{"formula": "BaCaNb2O6", "sg": "P4/mmm", "xc": "SevenNet-0 (machine-learned potential)", "cell volume per atom [A^3/atom]": 13.8}
{"formula": "Zr3Mn3Sn2", "sg": "P-6m2", "xc": "PBE", "cell volume per atom [A^3/atom]": 19.2}
{"formula": "NiAl5", "sg": "P4/mmm", "xc": "MACE-MPA-0 (machine-learned potential)", "cell volume per atom [A^3/atom]": 15.0}
{"formula": "HfTiO4", "sg": "I-4m2", "case": "P = 10 GPa", "xc": "LDA", "cell volume per atom [A^3/atom]": 11.7}